zirconium vanadium oxide ZrV2O4 (Cmmm), temperature: 300
functional: r2SCAN+U
Γ_4ph/Γ_total of heat-carrying phonons at room temperature (r2SCAN+U, BTE): 7.0 %
mean free path at which the normalized cumulative κ_ph reaches 0.5 at room temperature in r²SCAN+U BTE calculations: 40.9 nm

copper magnesium iron oxide Cu3MgFe2O8 (C2/m), temperature: 300
functional: r2SCAN+U
Γ_4ph/Γ_total of heat-carrying phonons at room temperature (r2SCAN+U, BTE): 4.1 %
mean free path at which the normalized cumulative κ_ph reaches 0.5 at room temperature in r²SCAN+U BTE calculations: 86.5 nm

fluorite ceric oxide
functional: r2SCAN+U
Γ_4ph/Γ_total of heat-carrying phonons at room temperature (r2SCAN+U, BTE): 4.7 %
enhancement of lattice thermal conductivity by isotopic purification at room temperature (r2SCAN+U): 0.2 %

α-magnesium orthogermanate
functional: r2SCAN+U
Γ_4ph/Γ_total of heat-carrying phonons at room temperature (r2SCAN+U, BTE): 6.3 %

sanmartinite (zinc tungsten oxide)
functional: r2SCAN+U
Γ_4ph/Γ_total of heat-carrying phonons at room temperature (r2SCAN+U, BTE): 7.4 %

ScBa2SbO6 (Fm-3m)
functional: r2SCAN+U
Γ_4ph/Γ_total of heat-carrying phonons at room temperature (r2SCAN+U, BTE): 6.4 %
enhancement of lattice thermal conductivity by isotopic purification at room temperature (r2SCAN+U): 0.51 %

lanthanum molybdenum oxide LaMoO3 (Pnma), temperature: 300, grain: 50
functional: r2SCAN+U
Γ_4ph/Γ_total of heat-carrying phonons at room temperature (r2SCAN+U, BTE): 8.1 %
mean free path at which the normalized cumulative κ_ph reaches 0.5 at room temperature in r²SCAN+U BTE calculations: 44.7 nm
ratio of polycrystalline (50 nm grains) to single-crystal lattice thermal conductivity at room temperature in r2SCAN+U: 57.9 %

mullite-type Al2Ga2Bi2O9
functional: r2SCAN+U
Γ_4ph/Γ_total of heat-carrying phonons at room temperature (r2SCAN+U, BTE): 5.0 %